First-principles data

rev-vdW-DF2 gives the band of the C-H stretch of CH3 bonded to N (the highest in wavenumber of 4 such; one mode per cell) at the reacting site after the step Hf(NMe2)4 → Hf(NMe2)3* + NMe2* on Ru(0001) covered by a quarter monolayer of hcp-hollow O in a (2×2) structure (lateral cell size 1.0 nm²) (remark: not checked against measurements; the product may have lower forms) an IR intensity per cell with the field normal to the surface of 0.0 km/mol.